Computed values

compound, space group, case, method, remark, formation energy [eV]
1T-platinum ditelluride, -, "neutral Pt self-interstitial (Pt_i), 27-atom cell, Te-rich", MACE-MPA-0 (machine-learned potential), doubtful: it includes the strain energy of another functional's geometry, 2.8
monoclinic Ti2ZrHfN4, C2/m, "neutral N vacancy (V_N) (next to 2 Hf, 3 Ti and 1 Zr), 32-atom cell, from the pure elements", PET-OMAD-S (machine-learned potential), -, 3.1
tetragonal ZrHfGe2O8, P422, "neutral Ge vacancy (V_Ge), 24-atom cell, from the pure elements", DFT-PBEsol, -, 11.3
trigonal Ga2InN3, P3m1, "neutral Ga on the N site (Ga_N) (site 1 of 6), 36-atom cell, from the pure elements", SevenNet-l3i5 (machine-learned potential), -, 4.8
LaTe3 (lanthanum tritelluride), -, "neutral La vacancy (V_La) in a sheet, 32-atom cell, Te-rich", DFT-PBEsol, -, 2.0
B4 magnesium monoxide, -, "neutral Mg vacancy (V_Mg), 36-atom cell, Mg-rich", DFT-PBE, -, 8.5
monoclinic In2GeSiO7, Cm, "neutral O vacancy (V_O) (site 3 of 5), 33-atom cell, from the pure elements", MACE-MPA-0 (machine-learned potential), -, 4.1
hexagonal WSiC2, P63mc, "neutral interstitial Cu (Cu_i), 32-atom cell, from the pure elements", DFT-PBEsol, -, 1.2
AlIn3P4, P-43m, "neutral Li interstitial, 32-atom cell, from the pure elements", PBE+D3(BJ), doubtful: it includes the strain energy of another functional's geometry, 0.1
AuCu3-type Ga3Lu, -, "neutral Ga vacancy (V_Ga), 32-atom cell, Ga-rich", MACE-MPA-0 (machine-learned potential), -, 1.0
ScTaC2, R-3m, "neutral O interstitial, 28-atom cell, from the pure elements", MACE-MPA-0 (machine-learned potential), -, -0.2
L11 silver antimony ditelluride, -, "neutral Te on the Ag site (Te_Ag), 28-atom cell, from the pure elements", DFT-PBEsol, -, 0.6
hexagonal MoWSe4, P-6m2, "neutral Mo vacancy (V_Mo), under +0.75% of biaxial strain in the (0001) plane, 24-atom cell, from the pure elements", DFT (LDA), doubtful: it includes the strain energy of another functional's geometry, 5.5
trigonal Zr6CN5, P-3m1, "neutral N vacancy (V_N) (site 1 of 3), 36-atom cell, from the pure elements", DFT-PBEsol, doubtful, 3.2
trigonal Mo2S3Se, P-3m1, "neutral S vacancy (V_S) (site 1 of 3), 36-atom cell, from the pure elements", PBE+D3(BJ), -, 3.3
monoclinic CdMg3F8, P2/m, "neutral F vacancy (V_F) (site 4 of 4), 24-atom cell, from the pure elements", DFT-r2SCAN, -, 7.0
tetragonal Rh2CuSe4, I41/amd, "neutral Cu on the Rh site (Cu_Rh), 28-atom cell, from the pure elements", DFT-PBEsol, -, 1.3
rhombohedral TiSiC2, R3m, "neutral C self-interstitial (C_i), 28-atom cell, from the pure elements", PET-OMat-S+D3(BJ) (machine-learned potential), -, 1.5
rhombohedral B2NP, R3m, "neutral N vacancy (V_N), 28-atom cell, from the pure elements", DFT-PBEsol, -, 2.1
rhombohedral NbTaNa2O6, R3, "neutral Nb vacancy (V_Nb), 40-atom cell, from the pure elements", DFT-PBE, -, 16.9
CuAu-ordered InGaSb2, P-4m2, "neutral Ga-on-Sb antisite, 32-atom cell, from the pure elements", PET-OMat-S (machine-learned potential), -, 0.9
zinc-blende aluminum monophosphide, F-43m, "neutral Al on the P site (Al_P), 32-atom cell, P-rich", DFT-PBEsol, -, 5.7
monoclinic Ti3Hf3C2N4, Cm, "neutral C vacancy (V_C) (next to 2 Hf and 4 Ti), 36-atom cell, from the pure elements", DFT-PBEsol, -, 1.5
cubic Al4ZnCdO8, F-43m, "neutral O vacancy (V_O) (next to 3 Al and 1 Zn), 28-atom cell, from the pure elements", DFT-r2SCAN, -, 6.4
trigonal VWS2Se2, P3m1, "neutral Se on the S site (Se_S) (next to 3 V), 24-atom cell, from the pure elements", PBE+D3(BJ), -, 0.5
beta-trisilicon tetranitride, P63/m, "neutral Si vacancy (V_Si), 28-atom cell, Si-rich", PBE+D3(BJ), doubtful: it includes the strain energy of another functional's geometry, 11.4
monoclinic SnGe2Si3N8, Pm, "neutral Sn self-interstitial (Sn_i), 42-atom cell, from the pure elements", DFT-PBEsol, doubtful: it includes the strain energy of another functional's geometry, 3.1
tetragonal Al2AgCo, P4/mmm, "neutral Al vacancy (V_Al), 32-atom cell, from the pure elements", MACE-MPA-0 (machine-learned potential), -, 1.6
trigonal InSc5N6, P-3m1, "neutral In on the Sc site (In_Sc) (site 1 of 3), 36-atom cell, from the pure elements", DFT-PBEsol, doubtful, 4.6
Hf2S3Se, P3m1, "neutral S-on-Se antisite, 24-atom cell, from the pure elements", r2SCAN+rVV10, doubtful: it includes the strain energy of another functional's geometry, -0.5
hexagonal WNbS2Se2, P-6m2, "neutral S on the Se site (S_Se), 24-atom cell, from the pure elements", r2SCAN+rVV10, doubtful: it includes the strain energy of another functional's geometry, -0.6
GaAl3As4, P2/m, "neutral Al-on-As antisite (next to 5 Al and 1 Ga), 32-atom cell, from the pure elements", DFT-PBE, -, 1.2